Compound, Symmetry, Case, Theory, Result
tetragonal RbCaAs, P4/nmm, -, HSE, calculated band gap Eg 2.1 eV
tetragonal Na2BaGeTe4, I-42m, -, r2SCAN+rVV10, magnetic moment 0.0 Bohr magnetons per atom
orthorhombic NiAlP, Pnma, -, GGA-PBE, volume 13 Å^3/atom
delafossite AgCrO2, R-3m, -, r2SCAN+U, "noncollinear (NCL) energy gain ΔE vs. the lowest collinear (CL) state 0.0 meV per magnetic atom; noncollinear stabilization energy with the crystal structure held fixed 0.0 meV per magnetic atom; E(lowest coplanar or collinear) − E(noncoplanar) 0.0 meV per magnetic atom; energy gain ΔE of the lowest spin order identified, collinear or noncollinear, vs. the candidate's own order 0.0 meV per magnetic atom; net magnetic moment per magnetic atom with unconstrained spin directions 0.00 μB; magnetisation with non-collinear order allowed 0.00 T"
SrMnGe, P4/nmm, -, GGA-PBE, heat of formation -0.3 eV/atom
triclinic CaCdSi2O4(OH)4, P1, -, r²SCAN, volume 10 Å^3/atom
orthorhombic BOF, Cmc21, element: B, r²SCAN, mean B 1s core-level shift due to screening 3.77 eV
hexagonal Rb5AuBi2, P63/mmc, -, r2SCAN+rVV10, calculated band gap Eg 0.3 eV